First-principles data

[optB88-vdW//rev-vdW-DF2] the reaction COOH* → CO2* + H* on Rh(211) (remark: the same calculation in rev-vdW-DF2 missed its lab check): activation barrier relative to the adsorbed reactant = 0.90 eV
[HSE06-D3(BJ)//r2SCAN+rVV10] β-Si3N4(0001) with Si-H and NH surface densities of 6.0 and 6.0 nm⁻², reaction Si-H* + RuO4 → Si-(RuO4·H)*, A = 1.50 nm² per cell (remark: r2SCAN+rVV10 missed its lab check on barriers; an electron probably moves on adsorption): reaction barrier from the adsorbed state = 0.27 eV
[PBEsol ΔSCF on r2SCAN+rVV10 geometries] adsorbate-free Co(0001), surface Co atom (bonded to H and 9 Co, and to Si of the adsorbate; 0.1 Å above the adsorbate-free surface's top heavy atom; one of 6 alike) beside reacted trisilylamine (split into H8NSi3 (on Co) and H (on Co)), 1.19 nm⁻² coverage (remark: its lab check passed, but had no case like this; other products may be lower; about the mean of a spin-split line): ΔBE(Co 2p3/2) vs. the substrate peak = 0.03 eV
[rev-vdW-DF2] the reaction CHNH2* → CHNH* + H* on Al-terminated Al3Ti(110) (remark: not checked against measurements): reaction energy E_rxn, non-interacting separate adsorbates = -0.30 eV
[DFT (r2SCAN)] WC (tungsten carbide) [P-6m2], substitutional Ni on the W site: Bader charge on Ni = 0.44 e, Ni magnetic moment = 0.0 μ_B, trace of the relaxation volume tensor = -2.3 Å³, closest Ni-C contact = 2.24 Å, closest Ni-W contact = 2.80 Å
[rev-vdW-DF2] (CH3)3CN* on Si-terminated tetragonal MoSi2(112), in-plane cell area 1.65 nm²: work function at an adsorbate density of 0.6 nm⁻² = 4.16 eV, average QTAIM (Bader) charge per adsorbate at 0.6 nm⁻² = -1.42 e, work function at an adsorbate density of 1.2 nm⁻² = 3.87 eV, average QTAIM (Bader) charge per adsorbate at 1.2 nm⁻² = -1.44 e, work function at an adsorbate density of 1.8 nm⁻² = 3.58 eV, average QTAIM (Bader) charge per adsorbate at 1.8 nm⁻² = -1.45 e
[rev-vdW-DF2] pseudomorphic Pb on clean TaC(100) (remark: the same calculation in r2SCAN+rVV10 missed its lab check on wetting; the program warned about an electronic state): energy released per atom on forming the first monolayer from free gas-phase atoms (positive if exothermic) = 3.14 eV
[HSE06 (relaxed in HSE06)] interstitial O in amorphous In-Ga oxide (In:Ga = 3:1), at a site where it rests at charge 0 as a peroxide ion, with O bonded to In at 2.12 Å, In at 2.13 Å, In at 2.63 Å, and O bonded to In at 2.16 Å, In at 2.41 Å, In at 2.54 Å (remark: a learned potential made the glass; not checked against measurements, and a related check on crystals missed; the RPA puts such levels lower in energy; one site in one model): transition level (0/2−) below E_c = 0.54 eV
[B2GP-PLYP-D3(BJ)//ωB97X-D3(BJ)] gaseous c-C4F8, name: octafluorocyclobutane (remark: not checked against measurements): anion VDE = 1.89 eV
[DFT (r2SCAN)] low quartz (silica), complex of substitutional F on the O site and substitutional C on the Si site, charge +1, C1 symmetry, local vibrational mode: the 3rd highest of 4, mostly of atoms other than the defect's C and F (remark: its lab check passed, but had no case like this; may lie within the host's longitudinal optical band): mode frequency (harmonic) = 1244 cm-1
[r2SCAN+rVV10//rev-vdW-DF2] Ni(C2H5)Cl(ads) → NiCl(ads) + C2H5(ads) on Ni(111) (remark: this method puts whole depositions too far uphill): reaction energy E_rxn, non-interacting separate adsorbates = 0.27 eV
[ωB97X-D3(BJ)] gaseous Ru(C6H6)(C4H6), name: (benzene)(butadiene)ruthenium: shortest center-to-ligand Ru-C distance = 2.116 Å, maximum centre-to-ligand Ru–C distance = 2.217 Å, C4H6-Ru-C6H6 angle = 174 degrees
[scalar-relativistic r2SCAN] S–Br pair (neutral atoms, isolated), classical trajectories on the repulsive branch of the lowest potential curve found, Br impinging on stationary S, laboratory impact energy (remark: not checked against measurements): nuclear stopping cross section at 349 eV = 544 eV Å², nuclear stopping cross section at 1048 eV = 951 eV Å², nuclear stopping cross section at 3492 eV = 1540 eV Å², nuclear stopping cross section at 10477 eV = 2190 eV Å²
[CCSD(T)//ωB97X-D3(BJ)] gas-phase electron-impact dissociative ionization e + NiHBr → NiH⁺ + Br + 2e (remark: not checked against measurements): minimum energy thermochemically required for the reaction at 0 K = 11.39 eV
[HSE06 on r2SCAN geometries] a-InGaZnO4 (low density, 4.75 g/cc), O atom (bonded to 2 In, 1 Ga and 1 Zn; 3.92 Å from the defect) at interstitial H (charge -1; as a hydroxyl; nearest metals In at 2.5 Å, Zn at 2.6 Å, In at 2.8 Å, Zn at 2.8 Å and Zn at 2.8 Å) (remark: such values missed their lab check; a learned potential made the glass; metals trap two of the electrons, and in HSE06 such forms are almost never as stable as charge +1; includes a lasting rearrangement of the glass): ¹⁷O C_Q = 2.74 MHz
[RPBE] (33-67)[1-100] symmetric tilt grain boundary in hcp Ru (remark: the same calculation in r2SCAN missed its lab check): grain boundary formation energy = 1.677 J/m^2